Simulation summary

a-Al₂O₃ slab with 7.2 surface OH per nm², reaction O-H* + GaCl3 → O-GaCl2* + HCl at a full inhibitor layer of (dimethylamino)trimethylsilane (bound by SiMe3(NMe2) + H* → SiC3H9* + C2H7N; 2.7 per nm²), less one molecule per cell,, A = 1.11 nm² per cell
functional: r²SCAN+rVV10
remark: not checked against measurements; from a constrained structure, not a true saddle; one patch of a glass that a learned potential made; the slab has a lower form; the true top may be higher
transition-state level, with the zero of energy at the separated reactants: -1.00 eV
reaction barrier from the adsorbed state: 1.19 eV
ΔE_TS = E_TS(with inhibitor) − E_TS(without inhibitor), best site on each surface: -0.03 eV

bare W(110), reaction [C2H3O2]* + HfCp2Cl2 → Cl* + [C2H3O2]Hf(C5H5)2Cl* (HfCp2Cl2 = dichlorobis(cyclopentadienyl)hafnium) at a full inhibitor layer of acetic acid (bound by AcOH → C2H3O2* + ½ H2; 7.4 per nm²), 1.48 nm² cell
functional: r²SCAN+rVV10
remark: not checked against measurements; from a constrained structure, not a true saddle
transition-state level, with the zero of energy at the separated reactants: 4.89 eV
reaction barrier from the adsorbed state: 5.45 eV

a-SiO₂ slab with 4.1 surface OH per nm², reaction O-H* + Ru(PhEt)(Et-chd) → O-Ru(PhEt)(Et-chd·H)* (Ru(PhEt)(Et-chd) = (1-ethyl-1,4-cyclohexadiene)(ethylbenzene)ruthenium) at a full inhibitor layer of trimethoxy(propyl)silane (bound by Si(nPr)(OMe)3 + H* → SiC5H13O2* + CH4O; 2.8 per nm²), less one molecule per cell,, A = 1.45 nm² per cell
functional: rev-vdW-DF2//r²SCAN+rVV10
remark: not checked against measurements; from a constrained structure, not a true saddle; one patch of a glass that a learned potential made; the slab has a lower form
transition-state level, with the zero of energy at the separated reactants: 1.41 eV
reaction barrier from the adsorbed state: 2.31 eV
ΔE_TS = E_TS(with inhibitor) − E_TS(without inhibitor), best site on each surface: 2.05 eV

bare ruthenium(0001), reaction Ti(NMe2)4 → Ti(NMe2)3* + NMe2* (Ti(NMe2)4 = tetrakis(dimethylamido)titanium) at a full inhibitor layer of butanethiol (bound by BuSH → C4H9S* + ½ H2; 5.7 per nm²), less one molecule per cell,, A = 1.57 nm² per cell
functional: rev-vdW-DF2//r²SCAN+rVV10
remark: not checked against measurements; from a constrained structure, not a true saddle
transition-state level, with the zero of energy at the separated reactants: 4.82 eV
reaction barrier from the adsorbed state: 5.38 eV
ΔE_TS = E_TS(with inhibitor) − E_TS(without inhibitor), best site on each surface: 7.13 eV

amorphous Si₃N₄ surface with 4.3 NH₂ nm⁻² and 4.3 NH nm⁻², reaction N-H* + Ru(C6H6)(chd) → N-Ru(C6H6)(chd·H)* (Ru(C6H6)(chd) = (benzene)(1,3-cyclohexadiene)ruthenium) at a full inhibitor layer of acetylacetone (enol) (bound by Hacac + NH2* → C5H7O2* + NH3; 3.4 per nm²), less one molecule per cell,, A = 1.16 nm² per cell
functional: rev-vdW-DF2//r²SCAN+rVV10
remark: not checked against measurements; a spectator ligand has slipped on or left its metal; an unconfirmed saddle; its edge-sharing tetrahedra may be unusually reactive; one patch of a glass that a learned potential made; the slab has a lower form
transition-state level, with the zero of energy at the separated reactants: 2.06 eV
reaction barrier from the adsorbed state: 2.61 eV
ΔE_TS = E_TS(with inhibitor) − E_TS(without inhibitor), best site on each surface: 1.11 eV

a-HfO₂ slab with 6.7 surface OH per nm², reaction MoCl5 → MoCl4* + Cl*, A = 1.19 nm² per cell
functional: HSE06-D3(BJ)//r²SCAN+rVV10
remark: r2SCAN+rVV10 missed its lab check on barriers; one patch of a glass that a learned potential made; other bonds change too
transition-state level, with the zero of energy at the separated reactants: -2.89 eV

bare molybdenum(110), reaction Mo(PhEt)2 → C16H19Mo* + H* (by C-H scission; Mo(PhEt)2 = bis(ethylbenzene)molybdenum) at a full inhibitor layer of 3-hexyne (bound by hexyne → C6H9* + ½ H2; 3.3 per nm²), A = 1.54 nm² per cell
functional: optB88-vdW//r²SCAN+rVV10
remark: not checked against measurements; a structure isn't fully relaxed
transition-state level, with the zero of energy at the separated reactants: 1.26 eV
ΔE_TS = E_TS(with inhibitor) − E_TS(without inhibitor), best site on each surface: 4.12 eV
reaction energy from the separated reactants to the adsorbed products: 0.38 eV